Simulation summary

Within DD-PBE0 + transition-state theory with r2SCAN prefactors, (2H)_O in low-density a-InGaZnO4 (density 4.75 g/cm³) (site mean) (remark: a learned potential made the glass; not checked against measurements; a larger cell would probably lower r2SCAN's barrier at some sites) is found to have a log10 of the lowest-barrier hop's rate per second (charge 0, from two H on metals to H2, at 100 °C) of -7.1, a log10 of the lowest-barrier hop's rate per second (charge 0, from two H on metals to H2, at 250 °C) of -1.3 and a log10 of the lowest-barrier hop's rate per second (charge 0, from two H on metals to H2, at 400 °C) of 2.0.